Crystal & Symmetry & System & Theory & Remark & Result \\
\hline
TaW$_2$Mo & Fm$\bar{3}$m & - & DFT (PBEsol) & - & bulk modulus B$_0$ 284 GPa \\
MnNi$_4$Si$_5$Ge & Cm & - & DFT (PBEsol) & - & average DOS within approximately ±0.4 eV of the Fermi level 0.412 states/eV per atom; spin polarization ratio near the Fermi energy -17.78 %; maximum atom-resolved spin moment 3.469 μ_B; mixing energy relative to MnNi$_4$Ge$_6$ and MnNi$_4$Si$_6$ in the I$\bar{4}$2m structure 5.112 meV/atom \\
Ca2PdAu & P21/m & - & WC & - & average DOS within approximately ±0.2 eV of the Fermi level 0.377 states/eV per atom \\
Ti$_4$IrCu (110) surface & P4/mmm & 4.2-Å-thick slab & hybrid DFT (HSE06) & - & average DOS within approximately ±0.2 eV of the Fermi level 0.720 states/eV per atom \\
Sn$_2$Pt$_2$S$_5$Se$_3$ & P3m1 & - & HSE06+D3 & - & unit cell dimension a 3.645 Å; unit cell dimension c 22.74 Å \\
Hf2CuSi4 & Cmcm & - & DFT (PBEsol) & - & volume 15.2 Å3/atom \\
Hf2RuRh & Fm-3m & (110) surface, 9.1 Å film & DFT (LDA) & doubtful: it includes the strain energy of another functional's geometry & E$_{surf}$ 2.11 J/m² \\
Hf$_2$SnS$_4$Se$_2$ & P3m1 & neutral missing S atom (site 3 of 4), 36-atom simulation cell & optB88-vdW & - & calculated width of the largest electronic gap close to E$_F$ 0.390 eV; calculated energy gap between occupied and unoccupied states 0.390 eV \\